Computed values

According to r²SCAN, Ti3Ta2Re4Pd (space group P4/mmm) has a heat of formation of -0.54 eV per atom. At the r²SCAN level, LiNi8Ga3O16 (space group C2) shows an elastic shear modulus of 63 GPa and an elastic modulus of 169 GPa. At the a calculation of effective masses (r2SCAN on HSE06's structure, without spin-orbit coupling) level, Be2Si3CN4 (space group Cmc21) (remark: or more) shows a m_h* along the heaviest direction of 50 mₑ. According to r²SCAN, the (10-1) surface of Pd2GaGe (space group P21/m) has a work function of 4.71 eV. At the r²SCAN level, MnPd4 (space group I4/m) shows a heat of formation of -0.29 eV per atom. At the r2SCAN+rVV10 level, Bi2NbO4Cl3 (space group P21/m) shows a ρ_calc of 6.08 g cm⁻³, a decomposition energy (negative if stable) of 45 meV atom⁻¹ and an atomisation energy per atom of 4.62 eV per atom. At the HSE06 level, Mg7Ni4V4O17 (space group P-1) shows a magnetization M of 0.00 μ_B/atom. According to r²SCAN, KThAsSe (space group R3m) has a ρ_calc of 5.55 g cm⁻³, a decomposition energy (negative if stable) of 38 meV atom⁻¹ and an atomisation energy per atom of 4.63 eV per atom.